* wurtzite-structure GaN with 25% of its cation sites occupied by La, unstressed single-domain crystal, disorder represented by a single Ga36La12N48 quasirandom cell: PBEsol (remark: not checked against measurements) e33 1.10 C m⁻², e31 -0.77 C m⁻², e15 -0.54 C m⁻², piezoelectric stress constant e31,f of a clamped thin film -1.24 C m⁻²
* wurtzite-structure AlN with 16.7% of its cation sites occupied by Fe, unstressed single-domain crystal, disorder represented by a single Al40Fe8N48 quasirandom cell: r2SCAN+rVV10 (remark: not checked against measurements; an electronic state is unsure) e33 1.39 C m⁻², e31 -0.55 C m⁻², e15 -0.26 C m⁻², piezoelectric stress constant e31,f of a clamped thin film -1.01 C m⁻²
* polar o-phase of ZrO2 (Pca2_1) with Si substituting 6.25% of the cations and 3.12% of the O sites left vacant without charge compensation, cell and ions relaxed to zero stress, single Zr30Si2O62 SQS cell, single-domain state, 1 along the long axis, 3 along P measured from the fluorite phase: r2SCAN (remark: not checked against measurements) e33 -1.22 C m⁻², e31 -1.33 C m⁻², e32 -1.13 C m⁻², e15 -0.16 C m⁻², e24 0.71 C m⁻²
* polar orthorhombic (Pca21) ZrO2 with La on 6.25% of the cation sites and compensating vacancies on 1.56% of the O sites, one Zr30La2O63 quasi-random supercell as a single-domain (001) film, equibiaxial strain of +3%, Voigt axes set with 1 on the long axis and 3 on the polarization vector counted from the fluorite structure: PBEsol (remark: not checked against measurements) e33 -2.53 C m⁻², e31 -4.05 C m⁻², e32 -2.60 C m⁻², e15 -0.85 C m⁻², e24 0.31 C m⁻²
* wurtzite-structure AlN with 33.3% of its cation sites occupied by Y, unstressed single-domain crystal, disorder represented by a single Al32Y16N48 quasirandom cell: LDA (remark: not checked against measurements) e33 2.31 C m⁻², e31 -0.86 C m⁻², e15 -0.44 C m⁻², piezoelectric stress constant e31,f of a clamped thin film -2.21 C m⁻²
* polar orthorhombic (Pca21) ZrO2 with Gd on 6.25% of the cation sites and compensating vacancies on 1.56% of the O sites, one Zr30Gd2O63 quasi-random supercell as a single-domain (111) film, equibiaxial strain of +1%, Voigt axes set with 1 on the long axis and 3 on the polarization vector counted from the fluorite structure: LDA (remark: not checked against measurements) e33 -0.64 C m⁻², e31 0.36 C m⁻², e32 -1.45 C m⁻², e15 0.11 C m⁻², e24 0.97 C m⁻²
* wurtzite-structure AlN with 16.7% of its cation sites occupied by Sc, (0001) layer biaxially strained by -1%, one quasi-random Al40Sc8N48 structure, one polar domain: r2SCAN (remark: not checked against measurements) e33 1.66 C m⁻², e31 -0.70 C m⁻², e15 -0.34 C m⁻², piezoelectric stress constant e31,f of a clamped thin film -1.36 C m⁻²
* polar orthorhombic (Pca21) ZrO2 with Sr on 3.12% of the cation sites and compensating vacancies on 1.56% of the O sites, one Zr31SrO63 quasi-random supercell as a single-domain (001) film, equibiaxial strain of 0%, Voigt axes set with 1 on the long axis and 3 on the polarization vector counted from the fluorite structure: r2SCAN (remark: not checked against measurements) e33 -1.40 C m⁻², e31 -1.74 C m⁻², e32 -1.94 C m⁻², e15 -0.30 C m⁻², e24 0.65 C m⁻²
* polar Pca2₁ orthorhombic ZrO2, (011) film with ε_xx = ε_yy = +3% in the film plane, monodomain, index 1 for the long axis, index 3 for the polarization direction relative to fluorite: PBEsol (remark: not checked against measurements) e33 -2.02 C m⁻², e31 -3.73 C m⁻², e32 -2.53 C m⁻², e15 -0.68 C m⁻², e24 0.69 C m⁻²
* O-deficient orthorhombic Pca2_1 Hf0.75Zr0.25O2 with uncompensated vacancies on 1.56% of the O sites, cell and ions relaxed to zero stress, single Hf24Zr8O63 SQS cell, single-domain state, 1 along the long axis, 3 along P measured from the fluorite phase: PBEsol (remark: not checked against measurements) e33 -1.54 C m⁻², e31 -1.46 C m⁻², e32 -1.47 C m⁻², e15 -0.22 C m⁻², e24 0.71 C m⁻²
* wurtzite-structure BeO with 33.3% of its cation sites occupied by Zn, unstressed single-domain crystal, disorder represented by a single Be32Zn16O48 quasirandom cell: LDA (remark: not checked against measurements) e33 0.76 C m⁻², e31 -0.44 C m⁻², e15 -0.28 C m⁻², piezoelectric stress constant e31,f of a clamped thin film -0.68 C m⁻²
* wz-GaN:Zn,Ta with 33.3% Zn and 16.7% Ta as percentages of all cation sites, unstressed single-domain crystal, disorder represented by a single Ga24Zn16Ta8N48 quasirandom cell: LDA (remark: not checked against measurements) e33 1.63 C m⁻², e31 -0.47 C m⁻², e15 -0.20 C m⁻², piezoelectric stress constant e31,f of a clamped thin film -1.19 C m⁻²
* polar orthorhombic (Pca21) Hf0.5Zr0.5O2 with B on 6.25% of the cation sites and compensating vacancies on 1.56% of the O sites, cell and ions relaxed to zero stress, single Hf15Zr15B2O63 SQS cell, single-domain state, 1 along the long axis, 3 along P measured from the fluorite phase: r2SCAN+rVV10 (remark: not checked against measurements) e33 -1.21 C m⁻², e31 -0.97 C m⁻², e32 -1.15 C m⁻², e15 -0.05 C m⁻², e24 0.60 C m⁻²
* wz-AlN:Sr,Ge with 4.17% Sr and 4.17% Ge as percentages of all cation sites, unstressed single-domain crystal, disorder represented by a single Al44Sr2Ge2N48 quasirandom cell: LDA (remark: not checked against measurements) e33 1.61 C m⁻², e31 -0.57 C m⁻², e15 -0.41 C m⁻², piezoelectric stress constant e31,f of a clamped thin film -1.09 C m⁻²
* wz-AlN:Zn,Zr with 16.7% Zn and 16.7% Zr as percentages of all cation sites, (0001) layer biaxially strained by -3%, one quasi-random Al32Zn8Zr8N48 structure, one polar domain: LDA (remark: not checked against measurements) e33 1.55 C m⁻², e31 -0.85 C m⁻², e15 -0.65 C m⁻², piezoelectric stress constant e31,f of a clamped thin film -1.48 C m⁻²
* polar orthorhombic (Pca2_1) ZrO2, Y on 6.25% of cation sites, compensating O vacancies on 1.56% of O sites, uncompensated O vacancies on 1.56% of O sites, cell and ions relaxed to zero stress, single Zr30Y2O62 SQS cell, single-domain state, 1 along the long axis, 3 along P measured from the fluorite phase: r2SCAN (remark: not checked against measurements) e33 -1.37 C m⁻², e31 -1.17 C m⁻², e32 -1.56 C m⁻², e15 -0.16 C m⁻², e24 0.76 C m⁻²